Mg3ZnLa4Sn4 (space group C2/m) by r2SCAN meta-GGA -> bulk modulus 54 GPa
BiPbFr (space group Imm2) by GGA-PBEsol -> bulk modulus 12 GPa
MoAgLiO4 (space group I-4) by GGA-PBEsol -> bulk modulus 39 GPa
KCs2HSe2O8 (space group C2/m) by GGA-PBEsol -> bulk modulus 19 GPa
Au6RuHf2 (space group C2/m) by PET-OMat-S (machine-learned potential) -> bulk modulus 148 GPa
AlGaBAs3 (space group Pm) by PET-OMat-S (machine-learned potential) -> bulk modulus 77 GPa
Ru2Mn2ScLuSi4 (space group C222) by PET-OMat-S (machine-learned potential) -> bulk modulus 147 GPa
Nb7TaP8 (space group Cmm2) by HSE06 hybrid DFT -> bulk modulus 211 GPa